Simulation summary

Task: estimate the HSE06-D3(BJ) result for the band of the bend of OH bonded to Hf and Si (one mode per cell) at the reacting site before the step O-HfBr3* + NH3 → O-HfBr2(NH2)* + HBr (earlier: HfBr4 binds at O-H and loses Br as HBr) on α-cristobalite SiO2(101) surface with 4.9 single silanol groups per nm² (1.6 nm² cell) (remark: not checked against measurements).
Answer: IR intensity per cell from the dynamic dipole normal to the surface 120 km/mol

Task: estimate the PBEsol ΔSCF on r2SCAN geometries result for S on C's site next to Si on C's site in 4H-SiC in P63mc (4H polytype, charge +2, on the C site with 4 Si at 1.89 Å, atom: C with 4 Si at 1.84 to 1.90 Å, 3.1 Å from the defect) (remark: such values missed their lab check).
Answer: C 1s binding energy shift with respect to the corresponding site in the pristine bulk 0.91 eV and C 1s core-level shift with respect to the site-averaged pristine bulk value 0.89 eV

Q: What does HISS + one-dimensional multiphonon theory with HSE06 coupling give for C on O's site next to a vacancy of O in monoclinic HfO2 in P21/c (on the O site with 4 Hf neighbours at a mean 2.20 Å and the O site with 4 Hf neighbours at a mean 2.20 Å, net spin 1 μB at charge -1 and 0 μB at charge -2, in a metastable form at charge -1) (remark: such values missed their lab check badly, and real capture can be far faster)?
A: The σ_n (direct multiphonon, 300 K, q = -1) is 1.2e-17 cm².

Task: estimate the hybrid DFT (HSE06) result for Pd(Zr) in monoclinic O2Zr (net spin 1 μB at charge -1 and 0 μB at charge -2, in a metastable form at charge -2) (remark: a lower electronic state was found; the host also self-traps holes; such values missed their lab check).
Answer: photoluminescence linewidth at 0 K for recombination of a valence-band hole with the defect in charge state -2 0.52 eV

Q: What does DFT-PBEsol give for the band of the umbrella of CH3 bonded to Si (3 modes per cell) at the reacting site after the step SiMe3(NMe2) → SiMe3* + NMe2* on bare hexagonal La2O3(0001) (1.2 nm² cell) (remark: not checked against measurements; the product may have lower forms; rough, from few k-points)?
A: The integrated IR absorption intensity per cell, summed over both in-plane polarisations is 74 km/mol.

Task: estimate the DFT (r2SCAN) result for an O atom (bonded to 3 In; 3.44 Å from the defect) at an O vacancy (charge 0; the missing O was bonded to 1 In and 2 Ga; nearest metals In at 1.3 Å, Ga at 1.6 Å, In at 3.5 Å, Ga at 3.5 Å and Ga at 3.5 Å) in amorphous In-Ga oxide (In:Ga = 1:1) (remark: not checked against measurements; a learned potential made the glass; includes a lasting rearrangement of the glass; with the core hole its sign may differ).
Answer: initial-state O 1s core-level binding energy shift relative to the O average in the defect-free film -0.18 eV and initial-state O 1s core-level binding energy shift relative to the same atom in the defect-free structure -0.11 eV

Q: What does r2SCAN molecular dynamics give for the recoil ejection of H from the surface of Si(100)-(2×1) with one NH2 and one H on each dimer, all NH2 on the same side of the dimer row (kick along the outward normal to the H atom, which has 1 H-Si bond to the surface and lies 0.89 Å below the highest atom, 1.18 nm² cell at 0 K, one trajectory after a recoil of 3.684 eV)?
A: The out-of-plane kinetic energy of the hydrogen atom at 2.14 fs is 2.63 eV, the out-of-plane kinetic energy of the hydrogen atom at 4.89 fs is 1.28 eV, the out-of-plane kinetic energy of the hydrogen atom at 8.94 fs is 0.58 eV and the out-of-plane kinetic energy of the hydrogen atom at 14.64 fs is 0.29 eV.

Q: What does HISS give for Al(i) in α-Al2O3 (net spin 1 μB at charge 0 and 0 μB at charge -1, in a metastable form at charge 0) (remark: such values missed their lab check)?
A: The lattice relaxation energy in charge state 0, starting from the relaxed structure of charge state -1 is 1.45 eV, the electron–phonon coupling strength (Huang–Rhys factor) in charge state 0, from the geometry of charge state -1 is 23, the ħΩ (charge 0, 0/-1 configuration coordinate) is 55 meV, the lattice relaxation energy in charge state -1, starting from the relaxed structure of charge state 0 is 1.72 eV, the electron–phonon coupling strength (Huang–Rhys factor) in charge state -1, from the geometry of charge state 0 is 26 and the ħΩ (charge -1, 0/-1 configuration coordinate) is 59 meV.

Task: estimate the DFT (r2SCAN) result for an O atom (neighbours Zn at 1.88 Å (which has 4 O), Zn at 1.93 Å (3 O), In at 2.03 Å (5 O); 2.92 Å from the defect) at an O vacancy holding one H (charge -1; as H on metal; the missing O was bonded to 2 In and 2 Zn; nearest metals In at 2.0 Å, Zn at 2.0 Å, In at 2.1 Å, Zn at 2.3 Å and Ga at 3.4 Å) in amorphous In-Ga-Zn-O (In:Ga:Zn = 2:1:2) (remark: not checked against measurements; a learned potential made the glass; it may ionize in a larger cell; metals trap two of the electrons, and in HSE06 such forms are almost never as stable as charge +1; without the cell's charged background, about 0.2 eV higher per unit of positive charge; with the core hole its sign may differ).
Answer: initial-state O 1s core-level binding energy shift relative to the O average in the defect-free film -0.66 eV and initial-state O 1s core-level binding energy shift relative to the same atom in the defect-free structure -0.62 eV

Task: estimate the r2SCAN+rVV10//rev-vdW-DF2 result for HCOO adsorbed on Ru(10-15) precovered with 1.2 chd per nm² (1.69 nm² cell, chd: 1,3-cyclohexadiene) (remark: the same calculation in rev-vdW-DF2 missed its lab check on clean surfaces; the clean surface's cell may differ in width).
Answer: adsorption energy difference from the bare surface (positive if weaker) 0.21 eV

Task: estimate the PBEsol ΔSCF on r2SCAN+rVV10 geometries result for a C atom (in C9H17N2Zr; bonded to H, 2 C and Zr; one of 5 alike) of the adsorbed product of the step N-H* + ZrCp(NMe2)3 → N-Zr(C5H5)(NMe2)2* + HNMe2 on AlN(10-10), with one NH2 on each top Al and one H on each top N (coverage 1.08 per nm²) (remark: its lab check passed, but had no case like this; the product may have lower forms).
Answer: C 1s core-level binding energy (CLBE, from the surface's pre-adsorption vacuum level, aligned to one measured peak) 288.49 eV

Q: What does harmonic transition-state theory on optB88-vdW//rev-vdW-DF2 give for the reaction N2H4* → NH2NH* + H* on Ir(111) precovered with 1.9 acac per nm² (1.61 nm² cell, acac: acetylacetonate) (remark: the same calculation in rev-vdW-DF2 missed its lab check on clean surfaces' barriers)?
A: The log10(k_1/s⁻¹), forward step, T = 200 °C is 5.8, the log10(k_1/s⁻¹), forward step, T = 300 °C is 6.8, the log10(k_1/s⁻¹), forward step, T = 400 °C is 7.6 and the base-10 logarithm of the per-site reverse rate constant in s⁻¹ at 300 °C and unit coverages is 6.9.